First-principles data

InSn4Sr2 in P21/m
functional: HSE06 hybrid DFT
calculated band gap Eg: 0.00 eV

CaMg2Sr3 in P4/mmm
functional: r2SCAN meta-GGA
calculated band gap Eg: 0.00 eV

K3O8PbTl3 in R-3m
functional: HSE06 hybrid DFT
calculated band gap Eg: 2.18 eV

C14H8N6Ni2 in C2/c
functional: HSE06 hybrid DFT
calculated band gap Eg: 3.86 eV

CLi2MnNaO7P in P-1
functional: HSE06 hybrid DFT
calculated band gap Eg: 5.33 eV

CoNi2O4 spinel in Fd-3m
functional: HSE06 hybrid DFT
calculated band gap Eg: 0.00 eV

C2H12Br4HgN6 in C2/c
functional: HSE06 hybrid DFT
calculated band gap Eg: 4.04 eV

CCoNa3O7P in P21
functional: HSE06 hybrid DFT
calculated band gap Eg: 4.88 eV

La4MgY3 in P4/mmm
functional: r2SCAN meta-GGA
calculated band gap Eg: 0.00 eV

Rb3S6Sc2U in C2/m
functional: HSE06 hybrid DFT
calculated band gap Eg: 0.65 eV

CsF6RbRh in P3m1
functional: HSE06 hybrid DFT
calculated band gap Eg: 2.36 eV

C18H14BrN3O2 in P-1
functional: HSE06 hybrid DFT
calculated band gap Eg: 2.34 eV

Cu3(CO3)2(OH)2 in P21/c
functional: HSE06 hybrid DFT
calculated band gap Eg: 3.85 eV

F8Hg2InK in P-1
functional: HSE06 hybrid DFT
calculated band gap Eg: 3.89 eV

LiN4ReSr2 in P21/m
functional: HSE06 hybrid DFT
calculated band gap Eg: 2.86 eV

Cl8NaPu2Tl in P2/m
functional: HSE06 hybrid DFT
calculated band gap Eg: 3.38 eV

CsTcHBr6 in P-1
functional: r²SCAN+rVV10
calculated band gap Eg: 1.55 eV

CdF6NaTl in P42nm
functional: HSE06 hybrid DFT
calculated band gap Eg: 4.61 eV

Cl6NaNiTl in P-31c
functional: HSE06 hybrid DFT
calculated band gap Eg: 3.51 eV

Br4Rb2V in I4/mmm
functional: r²SCAN+U+rVV10
calculated band gap Eg: 2.78 eV

Al6CoPd3 in P3m1
functional: r2SCAN meta-GGA
calculated band gap Eg: 0.00 eV

Ni5AlSe8 in F-43m
functional: r2SCAN meta-GGA
calculated band gap Eg: 0.00 eV

C18H15BrF3NO in P1
functional: r²SCAN+rVV10
calculated band gap Eg: 3.71 eV

Ca2GeSe4 in P21
functional: HSE06 hybrid DFT
calculated band gap Eg: 2.43 eV